Formula; Space group; Case; Theory; Remark; Result
Ca4Al2N; I41/amd; (110) surface, 5.1 Å film; HSE06; -; theoretical band-gap energy 0.00 eV
BaSn2O3; Imma; (001) surface, 5.1 Å film; PBEsol; -; specific surface energy 0.30 J/m2
NiGaSn; F4̄3m; V_{Ni}⁰ center, 24-atom simulation cell, with respect to the elemental phases; r²SCAN; -; E_f 1.14 eV
Sn₃Pt₂S₁₀; C2/m; sheet, layer count 2; rVV10; -; VBM depth below vacuum 6.36 eV
CmCl3; P63/m; (10-10) surface, 6.4 Å film; HSE06; -; VBM depth below vacuum 8.54 eV
CdHgZn6TeSe7; Cm; -; r²SCAN; -; "theoretical density 5.752 g/cc; ⟨d_NN⟩ 2.491 Å; cell length a 28.18 Å; unit-cell edge length b 4.119 Å; cell parameter along the c axis 7.123 Å; interaxial angle β in the conventional cell 104.6 degrees"
Mg₃La₄Y; P4/mmm; Sr_{Y} center, substitution level 1/4; AM05; -; density of states within about 0.4 eV of the Fermi energy 1.196 states/eV per atom
NiAu₆Cu₅(001) slab; Immm; 11.9 Å slab; HSE06; -; theoretical band-gap energy 0.00 eV
Ga₂Al₂PSb₃(010) slab; Cm; 4.2 Å slab; PET-MAD-S 1.6 (machine-learned potential); -; specific surface energy 0.53 J/m2
NbNi₃Se₄; P4̄3m; Pt_{Ni} center, substitution level 1/12; r2SCAN+rVV10; doubtful: the moment doesn't fit the electron count, so bands are partly filled on this k-mesh; "net spin magnetisation per cell 11.7 Bohr magnetons; maximum local spin moment 0.806 Bohr magnetons"
Ti₂TaNbN₄; I4/mmm; S_{N} center (next to 1 Nb, 1 Ta and 4 Ti), substitution level 1/20; optB88-vdW; -; density of states within about 0.4 eV of the Fermi energy 0.436 states/eV per atom
Al6PAs3Sb2; Pm; neutral As vacancy (site 2 of 3), 24-atom cell, from the pure elements; PET-OMat-S+D3(BJ) (machine-learned potential); -; E_f 3.43 eV
Ti2PdSi2; P4/mbm; -; optB88-vdW; doubtful: it includes the strain energy of another functional's geometry; formation enthalpy -0.69 eV/atom
Mg₆CdZnO₈; Cmmm; Ca_{Mg} center (site 2 of 2), substitution level 1/12; LDA; doubtful: it includes the strain energy of another functional's geometry; energy of substitution -0.21 eV
ScAgZn2; Fm-3m; neutral Sc-on-Ag antisite, 32-atom cell, from the pure elements; AM05; doubtful: it includes the strain energy of another functional's geometry; E_f 0.16 eV
InAlNSb(112̄0) slab; P3m1; 3.9 Å slab; r²SCAN; -; electron affinity (EA) 3.47 eV